formula & symmetry & case & theory & E$_{ads}$(H) (MLIP relaxation and energy) [eV] & E$_{ads}$(N) (MLIP relaxation and energy) [eV] & ΔE$_{ads}$(H*) − ΔE$_{ads}$(N*) (MLFF energies, MLFF-optimised structures) [eV] \\
\hline
Tm$_{3}$Ni$_{2}$In$_{4}$ & P-6 & (10-10) face & learned potential, on a structure that it relaxed and DFT didn't & -0.61 & -0.82 & 0.21 \\